HSE06-D3(BJ)//r2SCAN+rVV10 run on F-Ge(100) surface (2×1, 1 F on each dimer atom), etch step (*Ge)2(*GeF)GeF + Br2(g) → (*Ge)2GeBrF + *GeBrF (Br2 breaking the Ge-Ge dimer bond), simulation box with 1.28 nm² in-plane area (remark: not checked against measurements) finished: E_ads of the reactant (negative if bound) = -0.29 eV, E_rxn (product minus isolated reactants) = -2.79 eV
r2SCAN+rVV10 run on β-Si3N4(0001) (NH2: 6.0 nm⁻², NH: 6.0 nm⁻²), etch step (*N)2(*NH)Si(OCH3) + HF(g) → (*N)2(*NH)SiF + CH3OH(g) (HF replacing OCH3), simulation box with 1.50 nm² in-plane area (remark: not checked against measurements) finished: E_ads of the reactant (negative if bound) = -0.86 eV
HSE06-D3(BJ)//r2SCAN+rVV10 run on hydroxylated α-cristobalite SiO2(101) (single silanols, 4.9 OH/nm²), reaction O-Sn(NMe2)3* + H2O2 → O-Sn(NMe2)2(OOH)* + HNMe2 (co-reactant's ligand exchange; following O-H* + Sn(NMe2)4 → O-Sn(NMe2)3* + HNMe2; the grafted Sn is bonded to one O of the surface), simulation box cross-sectional area: 1.63 nm2 (remark: not checked against measurements) finished: E_ads before reaction (negative = bound) = -0.87 eV, reaction energy after byproduct desorption, relative to the separated reactants = -0.20 eV, reaction energy at the best site found, after byproduct desorption and relative to the separated reactants = -0.32 eV, energy of the adsorbed products relative to the separated reactants, prior to desorption = -0.98 eV, desorption energy of the gas-phase product = 0.79 eV
HSE06-D3(BJ)//r2SCAN+rVV10 run on Si(110) surface with each topmost Si atom bonded to one H atom, etch step (*Si)SiF3 + HCl(g) → *SiH + SiClF3(g) (HCl breaking the last Si-Si back bond; once the site has reacted with 2 HF), simulation box with 1.25 nm² in-plane area (remark: not checked against measurements) finished: E_ads of the reactant (negative if bound) = -0.20 eV